Simulation summary

[RPBE] Rh2Si (Pnma), Co2Si-type structure, axes b < a < c, in shear on (101) along [010], other stresses relaxed (remark: not checked against measurements): engineering shear strain at the peak stress = 14 %
[r²SCAN] niobium nitride (Fm-3m), fully relaxed (111)[-1-12] shear deformation (remark: not checked against measurements; in r2SCAN the structure is unstable, or nearly so, even before it's strained; earlier instabilities weren't tested): engineering shear strain at the peak stress = 29.9 %
[GGA-PBEsol] ruthenium monosilicide (Pm-3m), fully relaxed (110)[001] shear deformation (remark: not checked against measurements; in r2SCAN an instability sets in before the peak): engineering shear strain at the peak stress = 28 %
[RPBE] hafnium diboride (P6/mmm), AlB2-type crystal, [1-100] shear loading on (0001), cell otherwise free to relax (remark: not checked against measurements; in r2SCAN an instability sets in before the peak): engineering shear strain at the peak stress = 26.2 %